{"compound": "CuPdAsSe₂", "space_group": "P2₁/c", "method": "r²SCAN", "ΔEf [eV/atom]": -0.16}
{"compound": "Ba₃La₄O₉", "space_group": "R3", "method": "r²SCAN", "ΔEf [eV/atom]": -3.29}
{"compound": "YNiBiO", "space_group": "P4/nmm", "method": "r²SCAN", "ΔEf [eV/atom]": -1.67}
{"compound": "CdZnSe2", "space_group": "P-4m2", "method": "r²SCAN", "ΔEf [eV/atom]": -0.79}
{"compound": "LiScS₂", "space_group": "R3̄m", "method": "HSE06", "ΔEf [eV/atom]": -1.97}
{"compound": "Ag2ZnGeSe2S2", "space_group": "C2", "method": "r²SCAN+rVV10", "ΔEf [eV/atom]": -0.39}
{"compound": "Ag₂CuSbS₄", "space_group": "I4̄2m", "method": "r²SCANh", "ΔEf [eV/atom]": -0.23}
{"compound": "Bi₃AlO₆", "space_group": "Cmc2₁", "method": "r²SCAN+rVV10", "ΔEf [eV/atom]": -1.78}